Relaxed structures from a DFT study of an Al vacancy near the interface of Al2O3 on Al0.25Ga0.75N(0001)

They can include metastable forms and reference structures, such as a clean host or a free molecule. Learned potentials proposed many of the starting structures, and made any amorphous part.

A periodic cell (Al70Ga56H4N75O79, charge +4, net moment 1 μB), relaxed in r2SCAN:
284
Lattice="11.4785 0 0 -0.4415 11.47 0 -0.3357 -0.4538 23.5157" pbc="T T T"
N 3.505 0.894 0.017
N 2.539 4.002 0.111
N 10.938 4.795 0.086
N 7.837 5.493 0.08
N 0.799 10.092 0.065
N 0.364 1.678 0.207
N 8.721 2.398 0.169
N 4.708 6.292 0.204
N 6.918 8.58 0.19
N 3.951 9.333 0.243
N 6.535 0.146 0.333
N 1.736 7.079 0.262
N 10.034 7.844 0.316
N 9.109 10.922 0.346
N 5.612 3.164 0.471
Ga 2.197 2.182 0.694
Ga 10.48 3.014 0.709
Ga 2.566 10.615 0.724
Al 5.16 1.362 0.8
Ga 7.442 3.746 0.758
Ga 4.272 4.523 0.807
Ga 1.206 5.256 0.763
Ga 9.573 6.008 0.785
Ga 6.537 6.76 0.78
Al 3.483 7.584 0.826
Ga 0.349 8.34 0.814
Ga 10.952 11.327 0.785
Al 8.274 0.718 0.878
Ga 8.658 9.078 0.879
Al 5.667 9.816 0.856
N 5.163 1.368 2.728
N 2.166 2.173 2.688
N 10.506 2.981 2.684
N 7.415 3.723 2.747
N 1.237 5.301 2.738
N 6.518 6.786 2.744
N 3.398 7.559 2.726
N 2.558 10.665 2.71
N 8.224 0.689 2.771
N 4.312 4.493 2.762
N 9.608 6.012 2.755
N 0.389 8.289 2.773
N 8.713 9.07 2.811
N 5.66 9.885 2.755
N 10.94 11.359 2.777
Ga 0.369 1.726 3.226
Al 3.431 0.919 3.328
Ga 5.641 3.188 3.329
Ga 2.539 3.987 3.319
Ga 10.949 4.76 3.345
Al 1.686 7.04 3.348
Ga 3.872 9.356 3.334
Ga 0.835 10.073 3.315
Ga 9.113 10.867 3.312
Al 6.496 0.166 3.357
Ga 8.748 2.469 3.358
Ga 7.836 5.512 3.368
Ga 4.751 6.294 3.356
Ga 10.067 7.796 3.359
Ga 6.94 8.562 3.396
N 0.314 1.72 5.229
N 6.513 0.177 5.261
N 3.38 0.893 5.27
N 8.817 2.462 5.349
N 5.652 3.206 5.295
N 2.536 3.979 5.297
N 10.939 4.703 5.328
N 7.817 5.534 5.325
N 4.789 6.309 5.318
N 1.666 7.044 5.257
N 10.035 7.825 5.327
N 3.83 9.393 5.3
N 0.824 10.11 5.326
N 9.146 10.822 5.335
N 6.982 8.55 5.357
Ga 11.371 -0.095 5.484
Ga 2.078 2.199 5.8
Ga 8.271 0.677 5.911
Ga 5.163 1.432 5.902
Al 10.547 2.959 5.854
Ga 7.427 3.726 5.923
Ga 4.326 4.503 5.886
Ga 1.224 5.277 5.929
Ga 9.607 6.012 5.914
Al 6.528 6.79 5.906
Ga 3.43 7.58 5.905
Ga 0.336 8.305 5.912
Al 8.725 9.051 5.908
Ga 5.63 9.856 5.905
Al 2.543 10.623 5.912
N 4.246 4.457 7.826
N 6.536 6.764 7.794
N 8.75 9.052 7.81
N 2.53 10.614 7.825
N 8.277 0.687 7.875
N 5.06 1.451 7.854
N 1.697 2.303 7.939
N 10.832 2.811 7.866
N 7.51 3.644 7.877
N 1.267 5.286 7.9
N 9.641 5.97 7.859
N 3.441 7.633 7.861
N 0.329 8.313 7.871
N 5.594 9.877 7.855
N 0.397 1.906 8.137
Ga 5.637 3.224 8.448
Ga 4.753 6.278 8.419
Ga 6.419 0.202 8.52
Al 8.809 2.38 8.504
Al 2.53 4.042 8.501
Ga 10.986 4.769 8.543
Ga 7.857 5.49 8.485
Ga 1.713 7.049 8.528
Ga 10.056 7.754 8.54
Ga 6.919 8.557 8.453
Al 3.896 9.365 8.48
Ga 3.298 0.914 8.561
Ga 8.862 10.753 8.616
Ga 1.034 9.845 8.69
N 4.765 6.273 10.325
N 8.815 2.443 10.352
N 5.618 3.265 10.363
N 2.648 3.961 10.376
N 7.822 5.523 10.419
N 6.942 8.691 10.371
N 3.853 9.418 10.359
N 9.23 10.852 10.436
N 6.461 0.21 10.46
N 3.346 0.9 10.482
N 10.895 4.672 10.473
N 1.696 7.031 10.481
N 10.07 7.736 10.464
N 0.855 10.023 10.536
N 0.298 1.648 10.72
Ga 7.422 3.702 10.918
Ga 1.25 5.195 10.926
Ga 5.118 1.523 11.044
Al 4.392 4.553 10.988
Ga 6.501 6.841 10.984
Ga 3.504 7.593 10.997
Ga 8.75 9.061 11.048
Al 5.599 9.904 11.011
Ga 8.28 0.684 11.1
Ga 2.049 2.224 11.12
Al 10.485 2.907 11.099
Al 2.571 10.603 11.147
Ga -0.048 -0.159 11.237
Ga 9.543 5.984 11.205
Ga 0.33 8.222 11.213
H 8.355 0.571 12.619
O 7.358 3.337 12.731
O 4.78 4.774 12.725
O 1.187 5.01 12.733
O 6.603 7.353 12.727
O 5.32 9.914 12.733
O 4.739 2.028 12.838
O 3.877 7.469 12.784
O 9.068 8.941 12.842
O 10.397 3.031 12.904
O 2.583 10.77 12.907
O 1.894 2.469 13.027
O 9.021 6.103 13.01
O -0.241 10.678 12.998
O 0.249 7.864 13.067
Al 5.711 3.392 13.617
Al 8.15 7.63 13.594
Al 0.516 3.591 13.704
Al 5.32 8.3 13.717
Al 8.767 2.872 13.781
Al 4.012 6.017 13.814
Al 0.871 6.38 13.82
Al 4.154 10.752 13.854
Al 3.333 2.176 14.004
Al 10.572 9.168 14.002
Al 1.136 11.141 14.204
O 8.702 1.278 14.599
O -0.333 5.345 14.606
O 2.434 6.169 14.675
O 5.575 0.411 14.806
O 4.169 3.577 14.805
Al 9.374 5.715 14.802
O 6.967 8.576 14.761
O 5.118 6.779 14.92
O 4.237 9.314 14.871
O 3.131 0.656 14.963
O 9.646 7.61 14.988
O 0.438 0.797 15.068
O 6.727 2.929 15.062
O 9.062 3.966 15.079
O 0.746 9.637 15.136
O 9.47 10.192 15.133
Al 10.161 0.444 15.27
Al 7.067 1.101 15.435
O 0.87 3.358 15.431
O 7.566 5.892 15.461
Al 7.993 9.561 15.864
Al 6.521 7.24 16.014
Al 7.531 4.175 16.147
Al 4.543 0.751 16.332
Al -0.104 4.751 16.354
Al 2.365 6.368 16.441
O 7.28 11.041 16.427
Al 0.526 1.937 16.547
Al 4.354 3.889 16.547
Al 4.033 9.043 16.562
O 10.291 1.297 16.79
O 9.756 5.707 16.83
O 2.522 8.115 16.764
Al 0.993 9.124 16.795
O 0.745 6.161 16.887
Al 9.662 7.49 16.915
O 6.151 1.373 17.032
O 3.792 2.275 17.025
O 7.996 8.17 16.982
O 5.94 4.519 17.113
O 5.319 7.967 17.223
O 3.267 5.11 17.299
O 10.809 8.798 17.324
O 3.952 10.681 17.302
O -0.213 3.422 17.573
O 8.468 3.731 17.674
Al 7.155 0.322 17.939
O 1.518 1.32 17.982
Al 9.592 2.407 17.966
O 1.576 9.831 18.384
Al 3.105 2.187 18.627
Al 9.076 5.272 18.563
O 8.457 1.15 18.692
Al 5.904 4.645 18.895
O 9.725 7.121 18.885
Al 5.069 7.617 18.943
Al 10.262 9.223 18.993
Al 1.502 -0.085 19.132
O 5.89 10.746 19.102
O 2.102 3.577 19.216
Al 2.928 5.226 19.22
O 8.667 10.047 19.228
Al 4.075 10.596 19.207
O -0.644 10.937 19.22
O 4.815 3.254 19.318
O 4.658 5.947 19.29
O 3.745 8.753 19.287
Al 0.264 3.369 19.351
O 1.684 6.567 19.363
O 3.399 0.587 19.484
O 10.554 2.065 19.494
O 10.619 4.837 19.546
Al 1.948 8.373 19.528
Al 9.825 0.407 19.579
O 7.494 5.148 19.566
Al -0.177 6.588 19.705
Al 7.089 9.636 19.737
O 6.496 8.034 19.813
O 0.117 8.448 19.967
O 1.601 -0.312 21.04
Al 5.195 2.892 21.005
O 3.046 5.043 21.146
O 0.554 3.519 21.23
O 3.993 10.55 21.189
O 9.243 0.542 21.309
O 6.594 1.98 21.382
O 2.046 8.601 21.353
Al 3.225 0.406 21.53
O 3.538 2.264 21.485
O 8.884 3.75 21.466
O 5.752 4.609 21.461
Al 7.553 5.035 21.496
O 10.819 6.298 21.47
O 7.21 9.684 21.517
O 7.998 6.824 21.613
O 4.821 7.546 21.605
O 10.005 9.206 21.631
Al 0.47 9.529 21.61
Al 2.258 3.566 21.73
Al 10.569 4.465 21.656
Al 6.616 7.99 21.741
Al 8.279 2.036 21.784
Al 4.461 5.804 21.841
Al 3.677 8.928 21.876
Al 9.613 7.46 21.994
Al 8.727 10.399 22.027
H 0.025 1.192 22.699
H 6.205 -0.313 22.821
H 1.368 6.653 22.755

A periodic cell (Al70Ga56H4N75O79, charge +4, net moment 1 μB), relaxed in r2SCAN:
284
Lattice="11.4785 0 0 -0.4415 11.47 0 -0.3357 -0.4538 23.5157" pbc="T T T"
N 3.507 0.888 0.003
N 2.541 4.011 0.105
N 10.937 4.795 0.094
N 7.84 5.495 0.079
N 0.799 10.088 0.051
N 0.367 1.683 0.185
N 8.721 2.396 0.168
N 4.71 6.296 0.204
N 6.923 8.582 0.188
N 3.949 9.33 0.243
N 6.538 0.141 0.321
N 1.732 7.083 0.271
N 10.036 7.848 0.327
N 9.111 10.92 0.33
N 5.612 3.164 0.451
Ga 2.202 2.183 0.681
Ga 10.483 3.008 0.714
Ga 2.559 10.614 0.728
Al 5.165 1.36 0.784
Ga 7.441 3.746 0.754
Ga 4.276 4.524 0.802
Ga 1.206 5.259 0.769
Ga 9.575 6.011 0.795
Ga 6.541 6.765 0.782
Al 3.48 7.584 0.831
Ga 0.35 8.353 0.835
Ga 10.955 11.33 0.77
Al 8.278 0.709 0.873
Ga 8.663 9.09 0.891
Al 5.667 9.813 0.852
N 5.174 1.369 2.703
N 2.189 2.179 2.654
N 10.511 2.973 2.687
N 7.415 3.729 2.739
N 1.232 5.305 2.742
N 6.527 6.796 2.745
N 3.395 7.556 2.729
N 5.655 9.878 2.746
N 2.546 10.662 2.707
N 10.947 11.367 2.729
N 8.229 0.675 2.759
N 4.322 4.501 2.75
N 9.613 6.017 2.769
N 0.391 8.309 2.794
N 8.723 9.091 2.821
Ga 0.402 1.707 3.216
Al 6.498 0.159 3.337
Al 3.441 0.917 3.311
Ga 8.737 2.455 3.329
Ga 5.639 3.185 3.317
Ga 2.547 3.986 3.307
Ga 10.949 4.75 3.343
Ga 3.863 9.359 3.328
Ga 9.157 10.892 3.35
Ga 7.837 5.515 3.366
Ga 4.758 6.299 3.351
Al 1.68 7.045 3.354
Ga 10.069 7.811 3.366
Ga 6.951 8.577 3.398
Ga 0.808 10.113 3.359
N 6.493 0.158 5.233
N 3.411 0.877 5.227
N 0.393 1.752 5.155
N 8.782 2.445 5.318
N 5.651 3.205 5.285
N 2.561 4.002 5.265
N 7.82 5.541 5.327
N 4.806 6.323 5.314
N 1.654 7.039 5.27
N 10.035 7.838 5.339
N 3.82 9.38 5.294
N 9.168 10.861 5.342
N 10.926 4.681 5.365
N 6.997 8.567 5.361
N 0.802 10.148 5.363
Al 10.547 2.892 5.738
Ga -0.083 0.006 5.761
Ga 2.138 2.205 5.833
Ga 8.224 0.654 5.907
Ga 5.165 1.421 5.883
Ga 7.422 3.729 5.899
Ga 4.336 4.516 5.87
Ga 1.23 5.25 5.903
Ga 9.608 6.023 5.896
Al 6.541 6.811 5.904
Ga 3.429 7.574 5.891
Ga 0.34 8.331 5.907
Al 8.74 9.097 5.91
Ga 5.618 9.848 5.896
Al 2.546 10.631 5.9
N 10.771 0.791 7.597
N 10.389 1.991 7.557
N 5.112 1.441 7.843
N 2.311 2.295 7.775
N 4.292 4.511 7.821
N 6.561 6.808 7.797
N 8.772 9.151 7.821
N 5.564 9.837 7.85
N 2.556 10.593 7.828
N 8.09 0.648 7.88
N 7.471 3.681 7.863
N 1.257 5.215 7.91
N 9.61 6.037 7.857
N 3.435 7.609 7.856
N 0.343 8.299 7.883
Ga 5.622 3.224 8.428
Ga 4.787 6.305 8.412
Ga 6.96 8.615 8.445
Ga 6.381 0.144 8.526
Ga 3.383 0.898 8.546
Al 8.601 2.32 8.495
Al 2.613 4.008 8.498
Ga 7.834 5.509 8.48
Ga 1.731 7.033 8.515
Ga 10.03 7.857 8.529
Al 3.888 9.337 8.475
Ga 9.023 10.936 8.548
Ga 10.996 5.082 8.647
Ga 1.063 9.836 8.686
N 8.787 2.441 10.333
N 4.77 6.275 10.325
N 5.609 3.255 10.358
N 2.663 3.962 10.391
N 7.814 5.527 10.42
N 6.935 8.695 10.373
N 3.839 9.402 10.363
N 9.217 10.872 10.45
N 6.44 0.19 10.481
N 3.357 0.876 10.49
N 10.893 4.685 10.482
N 1.692 7.017 10.475
N 10.061 7.748 10.461
N 0.845 10.024 10.538
N 0.294 1.64 10.932
Ga 7.398 3.711 10.918
Ga 1.286 5.187 10.945
Al 4.41 4.558 10.989
Ga 6.497 6.858 10.979
Ga 3.504 7.585 11.001
Ga 8.727 9.088 11.038
Al 5.586 9.891 11.018
Ga 8.255 0.662 11.103
Ga 5.126 1.509 11.054
Ga 2.142 2.231 11.14
Al 10.407 2.95 11.102
Ga 9.504 6.024 11.225
Ga 0.326 8.206 11.211
Al 2.569 10.593 11.158
Ga -0.539 11.213 11.293
H 8.327 0.635 12.626
O 7.341 3.339 12.727
O 4.777 4.77 12.729
O 1.173 5 12.739
O 6.597 7.347 12.729
O 5.309 9.898 12.741
O 4.714 2.03 12.841
O 3.869 7.46 12.788
O 9.067 8.933 12.837
O 10.375 3.024 12.896
O 2.572 10.755 12.921
O 1.874 2.458 13.024
O 9.009 6.1 13.022
O -0.248 10.651 13.032
O 0.244 7.846 13.066
Al 5.696 3.385 13.622
Al 8.14 7.632 13.597
Al 0.488 3.6 13.719
Al 5.315 8.29 13.726
Al 8.725 2.854 13.797
Al 4.011 6.01 13.818
Al 0.865 6.371 13.834
Al 4.148 10.736 13.862
Al 3.316 2.169 14.021
Al 10.561 9.139 14.027
Al 1.137 11.121 14.23
O 8.697 1.26 14.612
O -0.342 5.313 14.594
O 2.433 6.154 14.673
O 5.561 0.408 14.806
O 4.164 3.568 14.812
Al 9.365 5.707 14.817
O 6.965 8.567 14.766
O 5.117 6.769 14.923
O 4.235 9.303 14.883
O 3.114 0.649 14.975
O 9.653 7.601 14.99
O 0.432 0.783 15.074
O 6.737 2.914 15.051
O 9.056 3.954 15.078
O 0.74 9.613 15.146
O 9.462 10.179 15.145
Al 10.157 0.429 15.285
Al 7.059 1.081 15.442
O 0.876 3.344 15.431
O 7.561 5.88 15.465
Al 7.985 9.55 15.878
Al 6.519 7.229 16.022
Al 7.525 4.164 16.153
Al 4.536 0.744 16.342
Al -0.105 4.745 16.358
Al 2.368 6.366 16.439
O 7.266 11.028 16.433
Al 0.527 1.928 16.556
Al 4.346 3.882 16.556
Al 4.033 9.038 16.577
O 10.291 1.293 16.796
O 9.756 5.697 16.821
O 0.734 6.179 16.845
O 2.524 8.107 16.766
Al 0.99 9.104 16.807
Al 9.665 7.481 16.93
O 6.147 1.369 17.032
O 3.786 2.268 17.029
O 7.994 8.152 16.982
O 5.936 4.505 17.114
O 5.321 7.959 17.225
O 3.255 5.102 17.296
O 10.801 8.797 17.331
O 3.951 10.677 17.306
O -0.209 3.418 17.572
O 8.467 3.727 17.673
Al 7.149 0.319 17.947
O 1.518 1.312 17.984
Al 9.59 2.404 17.97
O 1.573 9.822 18.384
Al 3.106 2.183 18.637
Al 9.072 5.267 18.568
O 8.455 1.15 18.687
Al 5.901 4.639 18.902
O 9.722 7.109 18.877
Al 5.071 7.61 18.947
Al 10.261 9.224 19.002
Al 1.503 -0.093 19.135
O 5.887 10.74 19.104
O 2.098 3.574 19.214
Al 2.925 5.221 19.224
O 8.663 10.046 19.213
Al 4.074 10.589 19.217
O -0.645 10.936 19.221
O 4.809 3.248 19.317
O 4.655 5.94 19.279
O 1.676 6.558 19.347
O 3.744 8.746 19.273
Al 0.261 3.369 19.357
O 3.4 0.58 19.482
O 10.553 2.063 19.492
O 10.619 4.836 19.536
Al 1.948 8.364 19.528
Al 9.822 0.405 19.578
O 7.493 5.143 19.564
Al -0.184 6.583 19.711
Al 7.089 9.63 19.733
O 6.501 8.026 19.807
O 0.117 8.437 19.964
O 1.603 -0.324 21.034
Al 5.191 2.89 21.009
O 3.047 5.045 21.142
O 0.552 3.523 21.229
O 3.99 10.54 21.182
O 9.238 0.539 21.301
O 2.048 8.588 21.347
O 6.595 1.982 21.372
Al 3.222 0.4 21.534
O 3.53 2.262 21.476
O 8.885 3.748 21.465
O 5.75 4.61 21.454
Al 7.554 5.033 21.504
O 10.813 6.292 21.471
O 7.209 9.681 21.509
O 8.001 6.822 21.612
O 4.823 7.545 21.596
O 10.001 9.199 21.615
Al 0.473 9.52 21.613
Al 2.256 3.569 21.733
Al 10.567 4.461 21.674
Al 6.62 7.989 21.744
Al 8.278 2.033 21.786
Al 4.461 5.805 21.847
Al 3.675 8.923 21.882
Al 9.613 7.458 22.007
Al 8.726 10.395 22.021
H 0.021 1.208 22.678
H 6.213 -0.324 22.809
H 1.358 6.663 22.765

A periodic cell (Al70Ga56H4N75O79, charge +4, net moment 1 μB), relaxed in r2SCAN:
284
Lattice="11.4785 0 0 -0.4415 11.47 0 -0.3357 -0.4538 23.5157" pbc="T T T"
N 3.485 0.888 0.023
N 5.573 3.179 0.039
N 8.704 2.404 0.128
N 2.524 4.001 0.123
N 10.932 4.806 0.085
N 7.83 5.499 0.063
N 0.794 10.089 0.071
N 0.349 1.682 0.221
N 4.707 6.292 0.193
N 6.911 8.59 0.184
N 3.944 9.324 0.245
N 6.525 0.16 0.296
N 1.73 7.083 0.259
N 10.031 7.845 0.321
N 9.107 10.922 0.341
Al 5.179 1.462 0.688
Ga 2.187 2.185 0.675
Ga 10.445 3.029 0.682
Ga 7.337 3.726 0.651
Ga 4.327 4.47 0.727
Ga 1.2 5.262 0.748
Ga 2.568 10.611 0.71
Al 8.263 0.729 0.836
Ga 9.554 6.004 0.775
Ga 6.529 6.763 0.757
Al 3.482 7.571 0.817
Ga 0.344 8.338 0.813
Al 5.659 9.835 0.835
Ga 10.945 11.325 0.776
Ga 8.651 9.079 0.867
N 8.212 0.696 2.731
N 5.173 1.397 2.654
N 2.15 2.178 2.737
N 10.474 3.001 2.656
N 7.38 3.736 2.672
N 4.319 4.5 2.711
N 1.218 5.318 2.728
N 9.593 6.022 2.746
N 6.512 6.799 2.731
N 3.387 7.557 2.724
N 5.652 9.894 2.74
N 2.556 10.653 2.696
N 0.379 8.295 2.777
N 8.705 9.077 2.8
N 10.929 11.364 2.791
Al 3.469 0.902 3.24
Ga 0.308 1.746 3.187
Ga 2.551 4.04 3.239
Al 6.488 0.183 3.308
Ga 8.704 2.49 3.307
Ga 5.634 3.199 3.281
Ga 10.928 4.768 3.334
Ga 7.82 5.504 3.33
Ga 4.751 6.291 3.32
Al 1.674 7.046 3.344
Ga 10.052 7.801 3.349
Ga 3.874 9.349 3.314
Ga 0.836 10.075 3.301
Ga 9.084 10.877 3.285
Ga 6.934 8.571 3.376
N 6.508 0.18 5.23
N 3.415 0.871 5.217
N 0.279 1.75 5.245
N 8.764 2.476 5.274
N 5.633 3.214 5.267
N 2.54 4.008 5.275
N 10.919 4.718 5.302
N 7.806 5.543 5.303
N 4.788 6.316 5.3
N 1.653 7.041 5.264
N 10.025 7.844 5.322
N 6.982 8.565 5.347
N 3.829 9.385 5.293
N 0.825 10.124 5.325
N 9.13 10.84 5.312
Ga 11.356 -0.086 5.407
Ga 2.098 2.199 5.39
Ga 4.332 4.515 5.849
Ga 8.265 0.707 5.88
Ga 5.181 1.441 5.856
Al 10.464 2.992 5.92
Ga 7.411 3.738 5.898
Ga 1.188 5.264 5.908
Ga 9.595 6.025 5.904
Al 6.53 6.804 5.879
Ga 3.423 7.572 5.882
Ga 0.324 8.316 5.899
Al 8.723 9.076 5.898
Ga 5.631 9.863 5.882
Al 2.549 10.619 5.885
N 5.134 1.458 7.83
N 10.392 2.986 7.778
N 4.282 4.5 7.807
N 6.547 6.809 7.78
N 8.764 9.107 7.81
N 5.589 9.88 7.849
N 2.566 10.587 7.82
N 8.274 0.718 7.864
N 7.413 3.694 7.865
N 1.228 5.229 7.902
N 9.621 6.024 7.857
N 3.421 7.603 7.855
N 0.329 8.334 7.871
N 0.022 0.286 8.172
N 0.429 1.341 8.238
Ga 4.8 6.329 8.412
Ga 6.952 8.596 8.439
Ga 6.508 0.185 8.507
Al 8.748 2.469 8.468
Ga 5.633 3.248 8.458
Ga 10.874 4.679 8.512
Ga 7.849 5.514 8.466
Ga 1.663 7.059 8.51
Ga 10.042 7.777 8.531
Al 3.908 9.312 8.469
Al 2.66 4.343 8.6
Ga 8.943 10.824 8.585
Ga 3.65 0.676 8.663
Ga 0.997 9.896 8.679
N 4.757 6.27 10.325
N 8.765 2.448 10.355
N 5.591 3.266 10.379
N 2.637 3.97 10.393
N 7.802 5.533 10.415
N 6.932 8.701 10.366
N 3.842 9.413 10.356
N 6.448 0.206 10.458
N 3.358 0.882 10.506
N 10.857 4.684 10.483
N 1.683 7.02 10.47
N 10.056 7.75 10.465
N 9.221 10.868 10.453
N 0.846 10.024 10.553
Ga 7.399 3.719 10.937
Ga 1.181 5.208 10.94
N 0.282 1.641 10.97
Al 4.408 4.565 11.034
Ga 6.5 6.858 10.984
Ga 3.489 7.584 11.001
Al 5.592 9.902 11.019
Ga 8.267 0.694 11.109
Ga 5.158 1.531 11.102
Al 10.39 2.968 11.123
Ga 8.731 9.071 11.051
Ga 2.117 2.242 11.164
Ga 9.518 6.003 11.212
Ga 0.314 8.205 11.22
Al 2.557 10.565 11.189
Ga -0.537 11.207 11.324
H 8.313 0.574 12.63
O 7.319 3.333 12.746
O 1.189 4.999 12.74
O 6.601 7.368 12.725
O 5.309 9.927 12.741
O 4.758 4.77 12.765
O 3.877 7.48 12.783
O 9.072 8.94 12.845
O 4.706 2.033 12.862
O 10.365 3.014 12.921
O 2.579 10.771 12.937
O 1.887 2.466 13.031
O 8.996 6.092 13.023
O -0.242 10.645 13.049
O 0.246 7.839 13.073
Al 8.152 7.631 13.602
Al 5.691 3.383 13.672
Al 0.474 3.612 13.736
Al 5.33 8.308 13.735
Al 8.706 2.853 13.828
Al 4.008 6.04 13.828
Al 0.864 6.364 13.848
Al 4.154 10.754 13.889
Al 10.566 9.135 14.047
Al 3.307 2.172 14.062
Al 1.139 11.122 14.26
O 8.691 1.247 14.614
O -0.349 5.294 14.587
O 2.438 6.158 14.676
O 5.553 0.428 14.832
Al 9.35 5.692 14.834
O 6.975 8.568 14.771
O 4.18 3.538 14.864
O 5.125 6.787 14.921
O 4.25 9.311 14.891
O 3.111 0.652 15.006
O 9.642 7.591 14.99
O 0.441 0.788 15.079
O 6.748 2.911 15.079
O 9.047 3.948 15.105
O 0.744 9.602 15.15
O 9.469 10.181 15.155
Al 10.165 0.436 15.293
O 0.899 3.345 15.436
Al 7.062 1.073 15.471
O 7.539 5.859 15.51
Al 7.992 9.553 15.89
Al 6.524 7.232 16.041
Al 7.508 4.151 16.215
Al 4.534 0.759 16.395
Al -0.1 4.746 16.365
Al 2.377 6.364 16.448
O 7.262 11.022 16.449
Al 0.555 1.932 16.584
Al 4.349 3.871 16.617
Al 4.045 9.039 16.59
O 10.305 1.306 16.792
O 9.761 5.689 16.82
O 0.731 6.201 16.811
O 2.539 8.105 16.76
Al 0.997 9.084 16.809
Al 9.663 7.468 16.944
O 7.996 8.152 16.988
O 6.159 1.369 17.058
O 3.804 2.268 17.126
O 5.933 4.441 17.227
O 5.321 7.946 17.239
O 3.255 5.11 17.314
O 10.804 8.785 17.32
O 3.966 10.67 17.321
O -0.195 3.426 17.576
O 8.488 3.718 17.697
Al 7.154 0.317 17.975
O 1.521 1.333 18.012
Al 9.606 2.398 17.979
O 1.574 9.806 18.378
Al 9.075 5.255 18.584
O 8.485 1.126 18.681
Al 3.242 2.23 18.805
O 9.725 7.098 18.873
Al 5.07 7.584 18.962
Al 10.279 9.232 18.985
Al 1.522 -0.084 19.112
Al 5.883 4.554 19.056
O 5.898 10.72 19.116
O 2.101 3.591 19.241
O 8.681 10.029 19.223
Al 4.088 10.575 19.238
O -0.63 10.935 19.187
Al 2.917 5.224 19.258
O 4.64 5.922 19.325
O 1.672 6.564 19.343
O 3.747 8.735 19.29
Al 0.28 3.355 19.358
O 3.395 0.529 19.49
O 10.558 2.064 19.497
O 4.774 3.194 19.512
O 10.635 4.835 19.542
Al 1.946 8.366 19.533
Al 9.849 0.397 19.576
O 7.514 5.141 19.579
Al -0.182 6.583 19.71
Al 7.105 9.613 19.733
O 6.503 8.015 19.812
O 0.112 8.438 19.963
O 1.575 -0.343 21.035
O 6.685 1.965 21.209
O 0.533 3.507 21.24
O 3.02 5.052 21.184
O 3.983 10.536 21.209
O 9.294 0.53 21.305
O 3.402 2.206 21.441
Al 5.21 2.845 21.375
O 5.78 4.663 21.418
O 2.038 8.58 21.358
Al 3.179 0.381 21.527
O 8.906 3.764 21.463
Al 7.574 5.048 21.495
O 10.824 6.302 21.471
O 7.225 9.678 21.509
O 8.012 6.839 21.611
O 4.822 7.555 21.599
O 10.016 9.203 21.635
Al 0.462 9.514 21.612
Al 8.31 2.034 21.733
Al 2.229 3.555 21.732
Al 10.571 4.471 21.658
Al 6.619 7.989 21.74
Al 4.463 5.812 21.827
Al 3.669 8.916 21.882
Al 9.619 7.463 22
Al 8.738 10.396 22.021
H 0.016 1.19 22.712
H 6.211 -0.32 22.785
H 1.367 6.66 22.753
